Computed values

CH$_{3}$NH$_{2}$ adsorbate on Mo(321) by optB88-vdW//rev-vdW-DF2 (remark: the same calculation in rev-vdW-DF2 missed its lab check on binding energies) -> harmonic free energy of adsorption at 10 Pa (200 °C) -0.17 eV, harmonic free energy of adsorption at 10 Pa (300 °C) 0.06 eV, harmonic free energy of adsorption at 10 Pa (400 °C) 0.30 eV